When TmCuS2 [Pnma] is calculated with r2SCAN, the rms displacement u_rms of Tm along [100] at T = 298 K is 0.087 Å, the root-mean-square displacement of thulium atoms along b at 298 K is 0.082 Å, the root-mean-square displacement of thulium along the c axis at 298 K is 0.092 Å, the rms displacement u_rms of Cu along [100] at T = 298 K is 0.132 Å, the root-mean-square displacement of copper atoms along b at 298 K is 0.137 Å and the root-mean-square displacement of copper along the c axis at 298 K is 0.116 Å.

We ran r2SCAN on CaHfV2O8 [I-4m2] and found that its root-mean-square displacement of oxygen along the c axis at 298 K is 0.087 Å and its rms thermal displacement of O atoms normal to the c axis at 298 K is 0.098 Å.

When HfVGe [P4/nmm] is calculated with r2SCAN, the root-mean-square displacement of hafnium along the c axis at 298 K is 0.059 Å, the rms thermal displacement of Hf atoms normal to the c axis at 298 K is 0.060 Å, the root-mean-square displacement of vanadium along the c axis at 298 K is 0.056 Å, the rms thermal displacement of V atoms normal to the c axis at 298 K is 0.070 Å, the root-mean-square displacement of germanium along the c axis at 298 K is 0.063 Å and the rms thermal displacement of Ge atoms normal to the c axis at 298 K is 0.063 Å.

When LiPrO2 [P21/c] is calculated with r2SCAN, the rms displacement u_rms of O along [100] at T = 298 K is 0.079 Å, the root-mean-square displacement of oxygen atoms along b at 298 K is 0.078 Å and the root-mean-square displacement of oxygen along the c axis at 298 K is 0.084 Å.

We ran r2SCAN on Ba2WN3 [P-1] and found that its rms displacement u_rms of Ba along [100] at T = 298 K is 0.105 Å, its root-mean-square displacement of barium atoms along b at 298 K is 0.093 Å, its root-mean-square displacement of barium along the c axis at 298 K is 0.098 Å, its rms displacement u_rms of W along [100] at T = 298 K is 0.076 Å, its root-mean-square displacement of tungsten atoms along b at 298 K is 0.074 Å and its root-mean-square displacement of tungsten along the c axis at 298 K is 0.073 Å.

We ran r2SCAN on ScVO4 [Cmcm] and found that its rms displacement u_rms of Sc along [100] at T = 298 K is 0.083 Å, its root-mean-square displacement of scandium atoms along b at 298 K is 0.086 Å, its root-mean-square displacement of scandium along the c axis at 298 K is 0.069 Å, its rms displacement u_rms of V along [100] at T = 298 K is 0.063 Å, its root-mean-square displacement of vanadium atoms along b at 298 K is 0.072 Å and its root-mean-square displacement of vanadium along the c axis at 298 K is 0.076 Å.

We ran r2SCAN on MAX-phase Cr2AlC and found that its root-mean-square displacement of chromium along the c axis at 298 K is 0.055 Å, its rms thermal displacement of Cr atoms normal to the c axis at 298 K is 0.054 Å, its root-mean-square displacement of aluminum along the c axis at 298 K is 0.063 Å, its rms thermal displacement of Al atoms normal to the c axis at 298 K is 0.073 Å, its root-mean-square displacement of carbon along the c axis at 298 K is 0.067 Å and its rms thermal displacement of C atoms normal to the c axis at 298 K is 0.059 Å.

We ran r2SCAN+U on V2O3F [Amm2] and found that its rms displacement u_rms of F along [100] at T = 298 K is 0.074 Å, its root-mean-square displacement of fluorine atoms along b at 298 K is 0.098 Å and its root-mean-square displacement of fluorine along the c axis at 298 K is 0.078 Å.

When Lu4Zr3O12 [P1] is calculated with r2SCAN, the rms displacement u_rms of O along [100] at T = 298 K is 0.075 Å, the root-mean-square displacement of oxygen atoms along b at 298 K is 0.078 Å and the root-mean-square displacement of oxygen along the c axis at 298 K is 0.079 Å.

When Co3V2O8 [Cmc21] is calculated with r2SCAN+U, the rms displacement u_rms of Co along [100] at T = 298 K is 0.069 Å, the root-mean-square displacement of cobalt atoms along b at 298 K is 0.081 Å, the root-mean-square displacement of cobalt along the c axis at 298 K is 0.073 Å, the rms displacement u_rms of V along [100] at T = 298 K is 0.067 Å, the root-mean-square displacement of vanadium atoms along b at 298 K is 0.061 Å and the root-mean-square displacement of vanadium along the c axis at 298 K is 0.063 Å.

We ran r2SCAN on Mg6Sn2Ge [Immm] and found that its rms displacement u_rms of Ge along [100] at T = 298 K is 0.095 Å, its root-mean-square displacement of germanium atoms along b at 298 K is 0.094 Å and its root-mean-square displacement of germanium along the c axis at 298 K is 0.090 Å.

When BaYGe4N7 [P63mc] is calculated with r2SCAN, the root-mean-square displacement of barium along the c axis at 298 K is 0.084 Å, the rms thermal displacement of Ba atoms normal to the c axis at 298 K is 0.086 Å, the root-mean-square displacement of yttrium along the c axis at 298 K is 0.060 Å, the rms thermal displacement of Y atoms normal to the c axis at 298 K is 0.062 Å, the root-mean-square displacement of germanium along the c axis at 298 K is 0.058 Å and the rms thermal displacement of Ge atoms normal to the c axis at 298 K is 0.058 Å.

We ran r2SCAN on Na3Ca3GaP4 [P63mc] and found that its root-mean-square displacement of phosphorus along the c axis at 298 K is 0.101 Å and its rms thermal displacement of P atoms normal to the c axis at 298 K is 0.098 Å.

When K3SbSe4 [R3c] is calculated with r2SCAN+rVV10, the root-mean-square displacement of potassium along the c axis at 298 K is 0.217 Å, the rms thermal displacement of K atoms normal to the c axis at 298 K is 0.196 Å, the root-mean-square displacement of antimony along the c axis at 298 K is 0.134 Å, the rms thermal displacement of Sb atoms normal to the c axis at 298 K is 0.136 Å, the root-mean-square displacement of selenium along the c axis at 298 K is 0.162 Å and the rms thermal displacement of Se atoms normal to the c axis at 298 K is 0.163 Å.

We ran r2SCAN+U on tavorite LiV(PO4)F and found that its rms displacement u_rms of P along [100] at T = 298 K is 0.061 Å, its root-mean-square displacement of phosphorus atoms along b at 298 K is 0.061 Å, its root-mean-square displacement of phosphorus along the c axis at 298 K is 0.076 Å, its rms displacement u_rms of O along [100] at T = 298 K is 0.083 Å, its root-mean-square displacement of oxygen atoms along b at 298 K is 0.083 Å and its root-mean-square displacement of oxygen along the c axis at 298 K is 0.099 Å.

We ran r2SCAN on Zn2Si2AsP3 [C2] and found that its rms displacement u_rms of Zn along [100] at T = 298 K is 0.095 Å, its root-mean-square displacement of zinc atoms along b at 298 K is 0.094 Å, its root-mean-square displacement of zinc along the c axis at 298 K is 0.093 Å, its rms displacement u_rms of Si along [100] at T = 298 K is 0.076 Å, its root-mean-square displacement of silicon atoms along b at 298 K is 0.078 Å and its root-mean-square displacement of silicon along the c axis at 298 K is 0.078 Å.